Task: estimate the MS2 result for a two-dimensional (2D) nanosheet of Sb$_2$S$_3$ (uniaxial Δa/a$_0$ = +4.8%, with a the shortest lattice vector).
Answer: elastic strain energy 12.62 meV per atom and uniaxial stress as force per unit width (positive for tension) 3.219 N/m

Q: What does PET-OMat-S (machine-learned potential) give for WMoO$_6$ (Pmma) ((100) in-plane biaxial strain of +1%)?
A: The elastic strain energy is 3.476 meV per atom and the mean in-plane normal stress in the tension-positive convention is 3.740 GPa.